DFT results

Task: estimate the ωB97M-V//ωB97X-D3(BJ) result for gaseous BI2 (name: boron diiodide).
Answer: ΔE_relax (cation, neutral geometry → cation geometry) -1.12 eV and energy change on structural relaxation of the anion after vertical electron attachment -0.85 eV

Task: estimate the DFT (r2SCAN) result for W(i) migration in divanadium nitride in P-31m, No. 162 (remark: not checked against measurements; a lower path may be missing).
Answer: migration barrier within the (001) plane 1.99 eV, solution energy at the highest saddle point, relative to bulk W 8.46 eV and migration barrier for purely interstitial diffusion, without occupying a host lattice site 2.40 eV

Task: estimate the ωB97X-D3(BJ) result for the transition state of the gas-phase abstraction Ru(PhEt)(chd) + CH3 → Ru(cyclo[C(CH2CH2)CHCHCHCHCH])(chd) + CH4 (doublet path; PhEt: ethylbenzene, chd: 1,3-cyclohexadiene).
Answer: absolute value of the imaginary frequency 1797 cm-1, Hirshfeld partial charge summed over the first reactant's atoms 0.02 e and integrated spin density on the atoms of reactant 1 0.50

Task: estimate the rev-vdW-DF2 result for ring-opening reaction of cyclo[CCHCHCHCH]* to adsorbed CHCHCHCHC over Ru(0001).
Answer: C–C separation in the transition state of the bond undergoing scission 1.95 angstrom, modulus of the imaginary harmonic frequency of the transition structure on a rigid slab 394 cm-1, net atomic Bader charges summed over the adsorbate in the transition state -0.69 e and zero-point energy contribution to the forward activation barrier -0.06 eV